a-InGaZnO4 (low density, 5.24 g/cc), O atom (bonded to 2 In and 1 Ga; 1.64 Å from the defect) at interstitial H (charge -1; as a hydroxyl; nearest metals Ga at 2.5 Å, In at 2.6 Å, In at 2.9 Å, Ga at 2.9 Å and In at 3.0 Å) / HSE06 on r2SCAN geometries (remark: such values missed their lab check; a learned potential made the glass; metals trap two of the electrons, and in HSE06 such forms are almost never as stable as charge +1; includes a lasting rearrangement of the glass; the sign means little, as η is near 1) / C_Q (e²qQ/h) of ¹⁷O 2.92 MHz